With r2SCAN meta-GGA, we obtain for Ra2CmTaO6 in Fm-3m an absolute local spin moment on curium including SOC of 6.16 μ_B and a total spin mag. moment incl. SO coupling of 6.83 μB per formula unit.